crystal; system; theory; remark; direct multiphonon capture cross-section at 300 K (hole capture at charge -1) [cm²]; direct multiphonon capture cross-section at 150 K (hole capture at charge -1) [cm²]; direct multiphonon capture cross-section at 450 K (hole capture at charge -1) [cm²]; direct multiphonon capture coefficient at 300 K (hole capture at charge -1) [cm³/s]; activation energy of the capture cross-section near 300 K (hole capture at charge -1) [eV]
gallium nitride (GaN); vacancy-sulfur pair (VGa–SN), net spin moment: 2 μB for charge 0, 1 μB for charge -1; HSE06 + one-dimensional multiphonon theory; "from an extrapolated curve; other routes probably dominate; such values missed their lab check badly, and real capture can be far faster"; 1.3e-18; 9.4e-19; 2.9e-18; 1.3e-11; 0.04